We ran r2SCAN meta-GGA on a Ga atom (neighbours O at 1.83, 1.87, 1.88 and 1.92 Å; nearest metal Zn at 2.89 Å; 2.22 Å from the defect) at an O vacancy (charge +2; the missing O was bonded to 2 In and 2 Ga; nearest metals Ga at 2.2 Å, In at 2.3 Å, Ga at 2.3 Å, In at 2.7 Å and Zn at 3.0 Å) in amorphous InGaZnO4 (remark: not checked against measurements; a learned potential made the glass; includes a lasting rearrangement of the glass; without the cell's charged background, about 0.2 eV higher per unit of positive charge; with the core hole its sign may differ) and found that its initial-state ΔBE(Ga 1s) vs. the Ga mean in the defect-free film is 0.92 eV and its initial-state Ga 1s core-level shift (CLS) from the same atom's binding energy in the pristine structure is 1.02 eV. We ran r2SCAN+rVV10 with PBEsol's Born charges and ε∞ on perovskite-phase SrTiO3 with La occupying 1 of the Sr sites and Al occupying 1 of the Ti sites in 4 formula units (lowest arrangement found, (001) film clamped to the lattice of LaNiO3, space group P2, pseudocubic axes a ≤ b, single domain at 0 K and fixed strain) (remark: this method missed its lab check; for one orientation of the dopants; omits the quantum motion that keeps real SrTiO3 non-polar) and found that its mean static relative permittivity is 77.5, its zero-frequency dielectric constant for E ⊥ film plane is 75.3, its static dielectric constant ε0 in the a direction is 60.2, its static dielectric constant along b is 97.2 and its zero-frequency relative permittivity for E ∥ c is 75.3. When the reaction B2H6 → B2H5* + H* (opening one of the surface's Si-Si bonds) on Si(110):H with one Si–H bond per top-layer atom (surface cell area 1.25 nm²) is calculated with optB88-vdW//r2SCAN+rVV10 (remark: r2SCAN+rVV10 missed its lab check on barriers), the ETS − EIS, with the adsorbed state as initial state (IS) is 2.76 eV and the apparent activation energy relative to the separated reactants is 2.49 eV. We ran r2SCAN with HSE06 band edges on an Ar interstitial defect in tetragonal rutile tin dioxide (remark: the carriers may be the host's own; a lower state may be missing; the host's gap may be too narrow; the carriers probably lie mostly on the host's atoms) and found that its transition level ε(2+/0) measured from the VBM is 1.22 eV and its transition level ε(2+/0) measured down from the CBM is 1.64 eV. We ran r2SCAN with HSE06 band edges on a Pd-for-C substitution in 3C-silicon carbide (F-43m) (atoms exchanged with reservoirs of the pure elements) (remark: not converged with the cell's size; not checked against measurements) and found that its formation energy for EF in the middle of the band gap is 3.53 eV and its favored charge state for the Fermi level at the gap center is 2 e. When the gas-phase reaction SbH2(OH) → SbH + H2O is calculated with PBE0-D3(BJ) (remark: not checked against measurements; the products need a change of spin), the one-step activation enthalpy at 298 K is 195.7 kJ mol⁻¹ and the molar entropy of activation for one step at 298 K and 1 bar is 4 J/(mol K). When a Mn-for-Hf substitution in monoclinic hafnium oxide (charge +2, spin 5/2, about C1 symmetry, nucleus: O with 3 Hf at 2.14 to 2.20 Å, 2.92 Å from the atom with the most spin) is calculated with r2SCAN on HSE06 geometries, the ¹⁷O NQCC is -10.8 MHz and the integrated spin magnetization in the atom's Voronoi volume is 0.680 electrons. When interstitial oxygen in amorphous indium gallium zinc oxide (In:Ga:Zn = 3:2:1) (at a site where it relaxes in charge state 0 to a peroxide ion, with O–In bonds of 2.12 and 2.18 Å on one O and 2.19 and 2.25 Å on the other) is calculated with HSE06 (relaxed in HSE06) (remark: a learned potential made the glass; not checked against measurements, and a related check on crystals missed; one site in one model), the transition level ε(0/2-) measured from the VBM is 1.80 eV. We ran r2SCAN+rVV10//rev-vdW-DF2 on adsorbed CCHCHCC on Ir(211) (remark: the same calculation in rev-vdW-DF2 missed its lab check) and found that its ΔE_form (ref. CH4(g) and H2(g)) is 5.47 eV. We ran r2SCAN+rVV10 on SiCl2 on NH-covered TiN(111) (θ = 1 ML NH, next-layer N sites) (undissociated, 1.08 molecules/nm²) (remark: not checked against measurements; an idealized termination) and found that its adsorption energy, defined as E(adsorbate/surface) − E(surface) − E(free adsorbate) is -2.51 eV. When the etch step (*N)2(*NH)SiF + HF(g) + H2O(g) → (*N)(*NH)SiF2 + *NH + H2O(g) (HF breaking the Si-N back bond (to *N), with H2O as the proton's relay) on Si3N4(0001) (β phase) covered by OH at 6.0 per nm² and NH at 6.0 per nm² (1.50 nm² supercell) is calculated with RPBE//r2SCAN+rVV10 (remark: not checked against measurements; a better way to the gas may need less; the surface is metastable, as it has a lower form), the ΔE_des of the gaseous product is 0.19 eV. We ran HSE06 ΔSCF on a Si atom (bonded to 3 Si at 2.34 to 2.38 Å; 2.3 Å from the defect's centre; 2.5 Å into the Si0.75Ge0.25 from the interface) at a Si vacancy (charge -1; spin moment 1 μB; 4.5 Å into the Si0.75Ge0.25 from the interface) in a stack of SiO2 on (110)-oriented Si0.75Ge0.25 strained to match the silicon lattice (remark: atoms' shifts narrowly missed their lab check; one small model of the interface; the mean of any spin-split line; the frozen core made Si's shifts 12% too large in test molecules) and found that its ΔBE (Si 2p, same atom, with defect minus without) is -1.40 eV. When the gas-phase dissociation Ti(SiMe3)Cl3 → TiCl3 + SiMe3 is calculated with PBE0-D3(BJ)//ωB97X-D3(BJ) (remark: not checked against measurements), the BDE(0 K) is 1.83 eV. When an inhibitor layer of 1,2-ethanedithiol (bound by ethanedithiol → C2H5S2* + H*, opening a bond of the surface) on amorphous SiO2 with 4.1 OH per 100 Å² of surface (surface cell area 1.45 nm²) is calculated with HSE06-D3(BJ)//r2SCAN+rVV10 (remark: r2SCAN+rVV10 missed its lab check on layers' densities and losses; one patch of a glass that a learned potential made; sensitive to the site; the slab has a lower form; this layer may not form), the ΔE_rxn per added molecule, 0 → 0.7 nm⁻² is -1.42 eV, the ΔE_rxn per added molecule, 0.7 → 1.4 nm⁻² is -0.12 eV, the ΔE_rxn per added molecule, 1.4 → 2.1 nm⁻² is -0.44 eV, the ΔE_rxn per added molecule, 2.1 → 2.8 nm⁻² is -0.34 eV, the ΔE_rxn per added molecule, 2.8 → 3.4 nm⁻² is -0.49 eV and the ΔE_rxn per added molecule, 3.4 → 4.1 nm⁻² is 0.03 eV. When a F substitutional in diamond-cubic germanium (Fd-3m) is calculated with r2SCAN with HSE06 band edges (remark: an unsure finite-size correction; not converged with the cell's size; spin-orbit coupling matters here, and is left out; a charge may not be stable; this method missed its lab check), the transition level ε(-/3-) measured from the VBM is 0.60 eV and the transition level ε(-/3-) measured down from the CBM is 0.16 eV. When bis(ethylcyclopentadienyl)ruthenium adsorbed on a full inhibitor layer of acetylacetone (enol) (bound by Hacac → C5H7O2* + ½ H2; 2.5 per nm²), less one molecule per cell, on Ru (0001), bare (surface cell area 1.57 nm²) is calculated with transition-state theory on rev-vdW-DF2//r2SCAN+rVV10 (remark: not checked against measurements; with estimated vibrations), the activation energy for molecular desorption from the Arrhenius equation at 250 °C is 0.81 eV, the log10 k_des (k_des in s⁻¹) for desorption of the intact molecule at 150 °C is 8.6, the log10 k_des (k_des in s⁻¹) for desorption of the intact molecule at 250 °C is 10.4 and the log10 k_des (k_des in s⁻¹) for desorption of the intact molecule at 350 °C is 11.7.